Simulation summary

* LiAuF<sub>6</sub> (R-3): r²SCAN F<sub>vib</sub>(50 K) 57 meV atom⁻¹, F<sub>vib</sub>(100 K) 55 meV atom⁻¹, F<sub>vib</sub>(200 K) 42 meV atom⁻¹, F<sub>vib</sub>(298 K) 22 meV atom⁻¹, F<sub>vib</sub>(600 K) -79 meV atom⁻¹, F<sub>vib</sub>(1000 K) -269 meV atom⁻¹
* CrPSeS<sub>3</sub> (C2/m): r2SCAN+rVV10 F<sub>vib</sub>(50 K) 48 meV atom⁻¹, F<sub>vib</sub>(100 K) 46 meV atom⁻¹, F<sub>vib</sub>(200 K) 32 meV atom⁻¹, F<sub>vib</sub>(298 K) 10 meV atom⁻¹, F<sub>vib</sub>(600 K) -97 meV atom⁻¹, F<sub>vib</sub>(1000 K) -298 meV atom⁻¹
* La<sub>6</sub>BiO<sub>12</sub> (R-3): r²SCAN F<sub>vib</sub>(50 K) 46 meV atom⁻¹, F<sub>vib</sub>(100 K) 44 meV atom⁻¹, F<sub>vib</sub>(200 K) 31 meV atom⁻¹, F<sub>vib</sub>(298 K) 8 meV atom⁻¹, F<sub>vib</sub>(600 K) -101 meV atom⁻¹, F<sub>vib</sub>(1000 K) -304 meV atom⁻¹
* Sr4OF6 (P42/nmc): r²SCAN F<sub>vib</sub>(50 K) 40 meV atom⁻¹, F<sub>vib</sub>(100 K) 38 meV atom⁻¹, F<sub>vib</sub>(200 K) 24 meV atom⁻¹, F<sub>vib</sub>(298 K) 0.0 meV atom⁻¹, F<sub>vib</sub>(600 K) -115 meV atom⁻¹, F<sub>vib</sub>(1000 K) -327 meV atom⁻¹
* ordered K<sub>2</sub>CuSb<sub>0.5</sub>As<sub>0.5</sub> (Amm2): r2SCAN+rVV10 F<sub>vib</sub>(50 K) 20 meV atom⁻¹, F<sub>vib</sub>(100 K) 13 meV atom⁻¹, F<sub>vib</sub>(200 K) -15 meV atom⁻¹, F<sub>vib</sub>(298 K) -55 meV atom⁻¹, F<sub>vib</sub>(600 K) -221 meV atom⁻¹, F<sub>vib</sub>(1000 K) -501 meV atom⁻¹
* CuAu-ordered GaAlN2 (P-4m2): r²SCAN F<sub>vib</sub>(50 K) 89 meV atom⁻¹, F<sub>vib</sub>(100 K) 88 meV atom⁻¹, F<sub>vib</sub>(200 K) 83 meV atom⁻¹, F<sub>vib</sub>(298 K) 73 meV atom⁻¹, F<sub>vib</sub>(600 K) 10 meV atom⁻¹, F<sub>vib</sub>(1000 K) -126 meV atom⁻¹
* CH<sub>2</sub>N<sub>4</sub> (P1): r2SCAN+rVV10 F<sub>vib</sub>(50 K) 187 meV atom⁻¹, F<sub>vib</sub>(100 K) 186 meV atom⁻¹, F<sub>vib</sub>(200 K) 178 meV atom⁻¹, F<sub>vib</sub>(298 K) 167 meV atom⁻¹, F<sub>vib</sub>(600 K) 113 meV atom⁻¹, F<sub>vib</sub>(1000 K) 4 meV atom⁻¹
* SrGeSeO6 (P312): r²SCAN F<sub>vib</sub>(50 K) 77 meV atom⁻¹, F<sub>vib</sub>(100 K) 75 meV atom⁻¹, F<sub>vib</sub>(200 K) 68 meV atom⁻¹, F<sub>vib</sub>(298 K) 54 meV atom⁻¹, F<sub>vib</sub>(600 K) -23 meV atom⁻¹, F<sub>vib</sub>(1000 K) -179 meV atom⁻¹
* BiAlO<sub>3</sub> (Pmc2<sub>1</sub>): r²SCAN F<sub>vib</sub>(50 K) 68 meV atom⁻¹, F<sub>vib</sub>(100 K) 66 meV atom⁻¹, F<sub>vib</sub>(200 K) 56 meV atom⁻¹, F<sub>vib</sub>(298 K) 40 meV atom⁻¹, F<sub>vib</sub>(600 K) -47 meV atom⁻¹, F<sub>vib</sub>(1000 K) -218 meV atom⁻¹
* ε-InSe: r2SCAN+rVV10 F<sub>vib</sub>(50 K) 23 meV atom⁻¹, F<sub>vib</sub>(100 K) 17 meV atom⁻¹, F<sub>vib</sub>(200 K) -9 meV atom⁻¹, F<sub>vib</sub>(298 K) -46 meV atom⁻¹, F<sub>vib</sub>(600 K) -204 meV atom⁻¹, F<sub>vib</sub>(1000 K) -473 meV atom⁻¹
* Sr<sub>2</sub>GdRuO<sub>6</sub> (P2<sub>1</sub>/c): r²SCAN F<sub>vib</sub>(50 K) 55 meV atom⁻¹, F<sub>vib</sub>(100 K) 53 meV atom⁻¹, F<sub>vib</sub>(200 K) 41 meV atom⁻¹, F<sub>vib</sub>(298 K) 20 meV atom⁻¹, F<sub>vib</sub>(600 K) -81 meV atom⁻¹, F<sub>vib</sub>(1000 K) -271 meV atom⁻¹
* I-Cu<sub>2</sub>WSe<sub>4</sub>: r2SCAN+rVV10 F<sub>vib</sub>(50 K) 29 meV atom⁻¹, F<sub>vib</sub>(100 K) 24 meV atom⁻¹, F<sub>vib</sub>(200 K) 2 meV atom⁻¹, F<sub>vib</sub>(298 K) -31 meV atom⁻¹, F<sub>vib</sub>(600 K) -174 meV atom⁻¹, F<sub>vib</sub>(1000 K) -424 meV atom⁻¹
* Cs<sub>2</sub>MnTe<sub>2</sub> (Ibam): r2SCAN+rVV10 F<sub>vib</sub>(50 K) 13 meV atom⁻¹, F<sub>vib</sub>(100 K) 3 meV atom⁻¹, F<sub>vib</sub>(200 K) -34 meV atom⁻¹, F<sub>vib</sub>(298 K) -82 meV atom⁻¹, F<sub>vib</sub>(600 K) -274 meV atom⁻¹, F<sub>vib</sub>(1000 K) -589 meV atom⁻¹
* In<sub>5</sub>As<sub>3</sub>Se<sub>3</sub> (Pmm2): r2SCAN+rVV10 F<sub>vib</sub>(50 K) 25 meV atom⁻¹, F<sub>vib</sub>(100 K) 18 meV atom⁻¹, F<sub>vib</sub>(200 K) -7 meV atom⁻¹, F<sub>vib</sub>(298 K) -44 meV atom⁻¹, F<sub>vib</sub>(600 K) -200 meV atom⁻¹, F<sub>vib</sub>(1000 K) -466 meV atom⁻¹
* CaAgScS<sub>3</sub> (P2<sub>1</sub>/m): r²SCAN F<sub>vib</sub>(50 K) 34 meV atom⁻¹, F<sub>vib</sub>(100 K) 30 meV atom⁻¹, F<sub>vib</sub>(200 K) 12 meV atom⁻¹, F<sub>vib</sub>(298 K) -17 meV atom⁻¹, F<sub>vib</sub>(600 K) -147 meV atom⁻¹, F<sub>vib</sub>(1000 K) -379 meV atom⁻¹
* half-Heusler TiPdSn (F-43m): r²SCAN F<sub>vib</sub>(50 K) 31 meV atom⁻¹, F<sub>vib</sub>(100 K) 28 meV atom⁻¹, F<sub>vib</sub>(200 K) 10 meV atom⁻¹, F<sub>vib</sub>(298 K) -19 meV atom⁻¹, F<sub>vib</sub>(600 K) -150 meV atom⁻¹, F<sub>vib</sub>(1000 K) -383 meV atom⁻¹
* NdTaO<sub>4</sub> (P2/c): r²SCAN F<sub>vib</sub>(50 K) 66 meV atom⁻¹, F<sub>vib</sub>(100 K) 64 meV atom⁻¹, F<sub>vib</sub>(200 K) 54 meV atom⁻¹, F<sub>vib</sub>(298 K) 37 meV atom⁻¹, F<sub>vib</sub>(600 K) -52 meV atom⁻¹, F<sub>vib</sub>(1000 K) -225 meV atom⁻¹
* SrCaZnSb<sub>2</sub> (Cmc2<sub>1</sub>): r2SCAN+rVV10 F<sub>vib</sub>(50 K) 22 meV atom⁻¹, F<sub>vib</sub>(100 K) 16 meV atom⁻¹, F<sub>vib</sub>(200 K) -10 meV atom⁻¹, F<sub>vib</sub>(298 K) -47 meV atom⁻¹, F<sub>vib</sub>(600 K) -205 meV atom⁻¹, F<sub>vib</sub>(1000 K) -474 meV atom⁻¹
* Hf2ZrNi4Bi2Sb2 (I-42m): r²SCAN F<sub>vib</sub>(50 K) 29 meV atom⁻¹, F<sub>vib</sub>(100 K) 25 meV atom⁻¹, F<sub>vib</sub>(200 K) 5 meV atom⁻¹, F<sub>vib</sub>(298 K) -26 meV atom⁻¹, F<sub>vib</sub>(600 K) -163 meV atom⁻¹, F<sub>vib</sub>(1000 K) -405 meV atom⁻¹
* BiMnO(PO<sub>4</sub>) (P-1): r2SCAN+U F<sub>vib</sub>(50 K) 76 meV atom⁻¹, F<sub>vib</sub>(100 K) 74 meV atom⁻¹, F<sub>vib</sub>(200 K) 63 meV atom⁻¹, F<sub>vib</sub>(298 K) 46 meV atom⁻¹, F<sub>vib</sub>(600 K) -42 meV atom⁻¹, F<sub>vib</sub>(1000 K) -213 meV atom⁻¹
* BiZn<sub>2</sub>SbO<sub>6</sub> (R3): r²SCAN F<sub>vib</sub>(50 K) 59 meV atom⁻¹, F<sub>vib</sub>(100 K) 56 meV atom⁻¹, F<sub>vib</sub>(200 K) 44 meV atom⁻¹, F<sub>vib</sub>(298 K) 24 meV atom⁻¹, F<sub>vib</sub>(600 K) -76 meV atom⁻¹, F<sub>vib</sub>(1000 K) -264 meV atom⁻¹
* K2LaBiTe4 (P2/m): r2SCAN+rVV10 F<sub>vib</sub>(50 K) 15 meV atom⁻¹, F<sub>vib</sub>(100 K) 7 meV atom⁻¹, F<sub>vib</sub>(200 K) -25 meV atom⁻¹, F<sub>vib</sub>(298 K) -69 meV atom⁻¹, F<sub>vib</sub>(600 K) -248 meV atom⁻¹, F<sub>vib</sub>(1000 K) -546 meV atom⁻¹
* K3ReO2(CN)4 (P-1): r²SCAN F<sub>vib</sub>(50 K) 81 meV atom⁻¹, F<sub>vib</sub>(100 K) 78 meV atom⁻¹, F<sub>vib</sub>(200 K) 62 meV atom⁻¹, F<sub>vib</sub>(298 K) 39 meV atom⁻¹, F<sub>vib</sub>(600 K) -69 meV atom⁻¹, F<sub>vib</sub>(1000 K) -265 meV atom⁻¹
* Hf<sub>2</sub>ZrC<sub>2</sub> (R-3m): r²SCAN F<sub>vib</sub>(50 K) 59 meV atom⁻¹, F<sub>vib</sub>(100 K) 57 meV atom⁻¹, F<sub>vib</sub>(200 K) 46 meV atom⁻¹, F<sub>vib</sub>(298 K) 26 meV atom⁻¹, F<sub>vib</sub>(600 K) -71 meV atom⁻¹, F<sub>vib</sub>(1000 K) -256 meV atom⁻¹
* Co<sub>7</sub>NiSi<sub>16</sub> (Fm-3m): r²SCAN F<sub>vib</sub>(50 K) 55 meV atom⁻¹, F<sub>vib</sub>(100 K) 54 meV atom⁻¹, F<sub>vib</sub>(200 K) 46 meV atom⁻¹, F<sub>vib</sub>(298 K) 30 meV atom⁻¹, F<sub>vib</sub>(600 K) -59 meV atom⁻¹, F<sub>vib</sub>(1000 K) -234 meV atom⁻¹
* MgMn<sub>3</sub>Te<sub>4</sub> (P-4m2): r2SCAN+rVV10 F<sub>vib</sub>(50 K) 24 meV atom⁻¹, F<sub>vib</sub>(100 K) 17 meV atom⁻¹, F<sub>vib</sub>(200 K) -10 meV atom⁻¹, F<sub>vib</sub>(298 K) -48 meV atom⁻¹, F<sub>vib</sub>(600 K) -208 meV atom⁻¹, F<sub>vib</sub>(1000 K) -479 meV atom⁻¹
* BaC<sub>4</sub>O<sub>4</sub> (I4/mcm): r²SCAN F<sub>vib</sub>(50 K) 115 meV atom⁻¹, F<sub>vib</sub>(100 K) 113 meV atom⁻¹, F<sub>vib</sub>(200 K) 104 meV atom⁻¹, F<sub>vib</sub>(298 K) 89 meV atom⁻¹, F<sub>vib</sub>(600 K) 13 meV atom⁻¹, F<sub>vib</sub>(1000 K) -134 meV atom⁻¹
* Mn<sub>2</sub>VSe<sub>4</sub> (C2/m): r²SCAN F<sub>vib</sub>(50 K) 27 meV atom⁻¹, F<sub>vib</sub>(100 K) 23 meV atom⁻¹, F<sub>vib</sub>(200 K) 2 meV atom⁻¹, F<sub>vib</sub>(298 K) -30 meV atom⁻¹, F<sub>vib</sub>(600 K) -172 meV atom⁻¹, F<sub>vib</sub>(1000 K) -420 meV atom⁻¹
* Ag2In2Te3S (C2): r2SCAN+rVV10 F<sub>vib</sub>(50 K) 20 meV atom⁻¹, F<sub>vib</sub>(100 K) 12 meV atom⁻¹, F<sub>vib</sub>(200 K) -19 meV atom⁻¹, F<sub>vib</sub>(298 K) -60 meV atom⁻¹, F<sub>vib</sub>(600 K) -232 meV atom⁻¹, F<sub>vib</sub>(1000 K) -520 meV atom⁻¹
* ZrP<sub>2</sub>O<sub>6</sub>F<sub>2</sub> (P-3m1): r2SCAN+rVV10 F<sub>vib</sub>(50 K) 90 meV atom⁻¹, F<sub>vib</sub>(100 K) 88 meV atom⁻¹, F<sub>vib</sub>(200 K) 78 meV atom⁻¹, F<sub>vib</sub>(298 K) 62 meV atom⁻¹, F<sub>vib</sub>(600 K) -19 meV atom⁻¹, F<sub>vib</sub>(1000 K) -177 meV atom⁻¹
* CuCrTeO<sub>6</sub> (P4<sub>2</sub>nm): r²SCAN F<sub>vib</sub>(50 K) 72 meV atom⁻¹, F<sub>vib</sub>(100 K) 71 meV atom⁻¹, F<sub>vib</sub>(200 K) 64 meV atom⁻¹, F<sub>vib</sub>(298 K) 51 meV atom⁻¹, F<sub>vib</sub>(600 K) -26 meV atom⁻¹, F<sub>vib</sub>(1000 K) -183 meV atom⁻¹
* Li<sub>8</sub>PuO<sub>6</sub> (R-3): r²SCAN F<sub>vib</sub>(50 K) 71 meV atom⁻¹, F<sub>vib</sub>(100 K) 70 meV atom⁻¹, F<sub>vib</sub>(200 K) 64 meV atom⁻¹, F<sub>vib</sub>(298 K) 51 meV atom⁻¹, F<sub>vib</sub>(600 K) -25 meV atom⁻¹, F<sub>vib</sub>(1000 K) -180 meV atom⁻¹